{"formula": "Pt2SnBi", "sg": "P-6m2", "case": "(11-20) surface plane, 8.5 Å film", "xc": "r2SCAN", "work function [eV]": 4.5}
{"formula": "Pd3Ge4", "sg": "R-3m", "case": "(11-20) surface plane, 9.8 Å film", "xc": "r2SCAN", "work function [eV]": 4.7}
{"formula": "MnAu3", "case": "slab cut parallel to the (100) plane, about 8 Å thick, with Pd for the outermost Au", "xc": "WC", "work function [eV]": 4.5}
{"formula": "Mg3Y2Au4", "case": "slab cut parallel to the (10-10) plane, about 8 Å thick (on the ordered crystal's own axes)", "xc": "r2SCAN", "work function [eV]": 3.3}
{"formula": "NiCu4", "sg": "I4/mmm", "case": "(101) surface, 5.0 Å film", "xc": "r2SCAN+rVV10", "work function [eV]": 4.7}
{"formula": "Pt7Au2", "sg": "P-31m", "case": "(0001) surface plane, 13.7 Å film", "xc": "TM", "work function [eV]": 5.8}
{"formula": "Ir3Co", "sg": "I4/mmm", "case": "(100) surface plane, 5.6 Å film", "xc": "PBEsol", "remark": "doubtful", "work function [eV]": 5.4}
{"formula": "In2AlAs3", "sg": "P-3m1", "case": "(10-10) surface plane, 6.8 Å film", "xc": "r2SCAN", "work function [eV]": 4.4}
{"formula": "SrPtAuAl5", "sg": "Imm2", "case": "(100) surface, 8.2 Å film", "xc": "r2SCAN+D3(BJ)-ATM", "work function [eV]": 4.2}
{"formula": "MgRhCoSi", "sg": "F-43m", "case": "(110) surface plane, 6.2 Å film", "xc": "r2SCAN", "work function [eV]": 4.2}
{"formula": "BaRh2Zn2", "sg": "I4/mmm", "case": "(100) surface plane, 6.7 Å film", "xc": "vdW-DF3-opt2", "work function [eV]": 3.9}
{"formula": "V3Mo2Rh", "sg": "P4/mmm", "case": "(110) surface, 4.3 Å film", "xc": "PBEsol", "work function [eV]": 4.6}